Simulation summary

NPdY3 (Cmcm, orthorhombic) / r2SCAN / net magnetization: 0.063 T / electron spin polarisation at εF: 40 %